DFT results

With r2SCAN molecular dynamics, we obtain for one impact of a neutral 35 eV Ar atom on (2×1)-reconstructed silicon (100) surface with one chlorine atom bonded to each dimer atom (incident along the normal, aimed at a point 0.1 Å from the highest Si atom, on a line that passes 0.75 Å from Cl 1.9 Å above the top and 0.10 Å from Si at the top, slab at 0 K, depths below the host's highest atom, negative above it) (remark: one trajectory, not a mean) a projectile–nearest-atom separation at 31.4 fs of 2.32 Å, a projectile–nearest-atom separation at 41.3 fs of 2.17 Å, a projectile–nearest-atom separation at 83.2 fs of 2.60 Å, a projectile–nearest-atom separation at 155.2 fs of 2.84 Å, a projectile–nearest-atom separation at 215.2 fs of 3.13 Å and a projectile–nearest-atom separation at 269 fs of 3.91 Å.
With ωB97M-V/SMD//B3LYP-D4 with no outer waters, we obtain for aqueous [Co(C3H2O4)(H2O)4]⁺ (octahedral, singlet, ligand bound by 2 carboxyl O; ligand, in any protonation state: malonate) an intrinsic atomic orbital (IAO) charge of the Co atom of 1.49 e, an intrinsic atomic orbital charge on the malonate ligand of -1.30 e, a mean IAO partial charge on the H₂O ligands of 0.20 e and an intrinsic atomic orbital (IAO) charge of the most positive hydrogen of 0.452 e.
Calculations on the gas-phase reaction PMe2(SiMe3) → PMe2 + SiMe3 with ωB97M(2)//PBE0-D3(BJ) yield a reaction enthalpy for bond cleavage at 298 K of 303.7 kJ/mol.
Calculations on a free pair of neutral chlorine and niobium atoms (for the lowest-energy unrestricted determinant found) with scalar-relativistic Hartree-Fock (remark: unlike r2SCAN's) yield a N↑ − N↓ at 1.4 Å separation of 2, a N↑ − N↓ at 1.5 Å separation of 2 and a N↑ − N↓ at 1.6 Å separation of 4.
Calculations on N on O's site in amorphous Ga-Zn oxide (Ga:Zn = 5:1) (at an O site originally bonded to Ga at 1.84 Å, Ga at 1.92 Å, Ga at 1.96 Å) with DFT (r2SCAN) (remark: a learned potential made the glass; not checked against measurements, and a related check on crystals missed; one site in one model) yield a trap level Et − Ev (-/+) of 1.01 eV.
With DFT (PBEsol), we obtain for monoclinic (P21/c) HfO2 with La on 6.25% of the cation sites and Mo on 3.12% of the cation sites (stress-free, one quasi-random Hf29La2MoO64 cell) (remark: not checked against measurements) a calculated band gap Eg (counting any defect levels) of 1.84 eV.
With r2SCAN-D4//PBE0-D3(BJ), we obtain for the gas-phase reaction ZrCp(OiPr)3 → ZrCpH(OiPr)2 + Me2CO (remark: not checked against measurements; the saddle lies below the separated products) a one-step activation enthalpy at 298 K of 187.4 kJ/mol.
Calculations on TiN(100) slab, N/Ti-terminated, with adsorbed atomic I with detailed balance with unit sticking on rev-vdW-DF2 (remark: this method missed its lab check on binding energies) yield a base-10 logarithm of the desorption rate constant in s⁻¹ at 200 °C of -17.4, a base-10 logarithm of the desorption rate constant in s⁻¹ at 300 °C of -12.0 and a base-10 logarithm of the desorption rate constant in s⁻¹ at 400 °C of -8.2.
With binary-encounter-Bethe (BEB) theory on Hartree-Fock orbitals with an ωB97M-V threshold, we obtain for gaseous TeEtCl (name: chloro(ethyl)tellurium) (remark: not checked against measurements) an electron-impact total ionization cross section (TICS) at 70 eV of 13.7 Å², an electron-impact total ionization cross section (TICS) at 100 eV of 12.9 Å², an electron-impact total ionization cross section (TICS) at 200 eV of 9.78 Å², an electron-impact total ionization cross section (TICS) at 500 eV of 5.54 Å² and an electron-impact total ionization cross section (TICS) at 1000 eV of 3.31 Å².
Calculations on a Zn atom (bonded to 5 O; to 4 O without the defect; 3.76 Å from the defect) at an O vacancy holding one H (charge +1; as H on metal; the missing O was bonded to 1 In, 1 Ga and 1 Zn; nearest metals In at 1.9 Å, Ga at 2.3 Å, Zn at 2.4 Å, In at 2.8 Å and In at 3.4 Å) in a-InGaZnO4 with DFT (r2SCAN) (remark: such values missed their lab check; a learned potential made the glass) yield a ⁶⁷Zn quadrupolar coupling constant C_Q of 36.3 MHz and a ηQ of 0.76.
With r2SCAN+rVV10, we obtain for the Ir monomer at an A step (square microfacet) on Cu(111) (remark: this method missed its lab check on barriers; the adatom is metastable, as it's lower once it enters or rearranges the surface) a migration barrier on the upper terrace, by hopping of 0.137 eV, a ledge diffusion barrier, hopping at the foot of the step of 0.624 eV, an Ea for step descent by hopping (initial state at the upper step edge) of 1.211 eV, an Ehrlich–Schwoebel barrier for hopping (step-descent saddle energy minus terrace saddle energy) of 0.875 eV, a descent saddle-point energy for the exchange mechanism, relative to the upper-edge adsorption site of 0.017 eV and an ES barrier for descent by exchange, E_saddle(step) − E_saddle(terrace) of -0.319 eV.
Calculations on an O vacancy near the interface of amorphous Al2O3 on amorphous InGaZn4O7 (3.0 Å into the amorphous Al2O3 from interface 2, at a site bonded to 3 Al) with DFT (r2SCAN) (remark: one site in one model; shallow levels aren't counted; includes a wider rearrangement of the stack; a lower structure may be missing) yield a most stable charge state over the full EF range of the a-InGaZn4O7 bandgap of 2 e.